Computed values

- Cs₄CuAuAs₂ (C2/m, No. 12): r2SCAN+rVV10 principal EFG component V_zz at the Cs site -6.90 ×10²¹ V/m², η_Q(Cs) 0.26, magnitude of the Cs quadrupole coupling constant 0.572 MHz, highest ν_NQR(Cs) 0.122 MHz, principal EFG component V_zz at the Cu site -9.09 ×10²¹ V/m², η_Q(Cu) 0.14